formula  case  functional  remark  log10 of the defect's diffusivity in cm²/s (charge +1, at 100 °C)  log10 of the defect's diffusivity in cm²/s (charge +1, at 200 °C)  log10 of the defect's diffusivity in cm²/s (charge +1, at 300 °C)  log10 of the defect's diffusivity in cm²/s (charge +1, at 400 °C)
H_i in a-In-Ga-Zn-O (In:Ga:Zn = 10:1:1)  177-atom cell, configuration 2  HSE06 + transition-state theory with r2SCAN prefactors  a learned potential made the glass; the activation energy is too high, to judge by measurements  -19.6  -15.7  -13.2  -11.4
interstitial H in amorphous Sn-Zn oxide (Sn:Zn = 1:2)  154-atom sample no. 3  r2SCAN + transition-state theory  a learned potential made the glass; the activation energy is too high, to judge by measurements on In-Ga-Zn oxides  -16.3  -13.1  -11.1  -9.7